{"compound": "Ge (germanium)", "system": "Au diffusing interstitially, path: the lowest for long-range travel, charge +1", "method": "DFT-PBEsol", "remark": "an unconfirmed saddle; the same calculation in r2SCAN missed its lab check", "isotropic part of the saddle-point elastic dipole tensor relative to the orientation-averaged ground state (positive for expansion) [eV]": -1.2}
{"compound": "F⁻ + CH3CCH2⁺ ion-pair channel of gas-phase CH3CF=CH2 under electron impact", "system": "parent molecule: 2-fluoropropene", "method": "B2GP-PLYP-D3(BJ)//ωB97X-D3(BJ)", "remark": "not checked against measurements", "thermochemical onset at 0 K [eV]": 9.37}